FePd5(010) surface (Cmmm)
functional: DFT-r2SCAN
workfunction: 4.80 eV

La3Pd4(02-21) surface (R-3)
functional: DFT-PBEsol
workfunction: 2.78 eV

ScNi5(21-31) surface (P6/mmm)
functional: DFT-r2SCAN
workfunction: 4.36 eV

BiSc2O2(103) surface (I4/mmm)
functional: DFT-r2SCAN
workfunction: 3.76 eV

ScHf3S6(10-1) surface (C2/m)
functional: DFT-PBEsol
workfunction: 4.07 eV

La3Nd2Sn4(100) surface (P2_1/c)
functional: r2SCAN+rVV10
workfunction: 4.25 eV

Ti4CuN2(10-14) surface (R-3m)
functional: DFT-r2SCAN
workfunction: 3.72 eV

Pd5B2(311) surface (C2/c)
functional: DFT-r2SCAN
workfunction: 4.83 eV

LiSr2Ga7(011) surface (C222)
functional: DFT-r2SCAN
workfunction: 3.64 eV

lithium monoboride(0001) surface (R-3m)
functional: r2SCAN+rVV10
workfunction: 2.36 eV

LaIr3Ga2(20-21) surface (P6/mmm)
functional: DFT-r2SCAN
workfunction: 4.21 eV

TiV4W(30-1) surface (C2/m)
functional: DFT-r2SCAN
workfunction: 3.71 eV